crystal & space group & case & method & remark & result \\
\hline
Mo2PtRh & P4/mmm & - & DFT-PBEsol & - & θ$_D$^el 470.6 K \\
Ba$_3$PtO$_4$ & I4/mmm, #139 & - & r²SCAN+rVV10 & doubtful & electron effective mass m* 0.50 m_e \\
InGa$_3$P$_3$As & R3m, #160 & (0001) plane strained biaxially by -0.5% & DFT-PBEsol & - & V/N 22 Å3/atom \\
HfNbP2 & R3m & - & DFT-PBEsol & - & V/N 17 Å3/atom \\
Zr$_2$CoSi$_2$ & C2/m, #12 & +0.8% uniaxial strain parallel to [010] & HISS & - & computed E$_g$ 0.0 eV \\
BaScAgS$_2$Se & Cmcm, #63 & pressure: 3 GPa & r²SCAN+D3(BJ)-ATM+SOC & - & V/N 23 Å3/atom \\
NbCoMo$_4$ & Cmm2, #35 & with the lattice vectors of NbWMo$_4$ & SevenNet-l3i5 (machine-learned potential) & without LO-TO splitting & top zone-centre optical mode 196 cm⁻¹ \\
CuHg$_2$GaTe$_4$ & I$\bar{4}$2m, #121 & - & DFT (LDA) & - & V/N 30 Å3/atom \\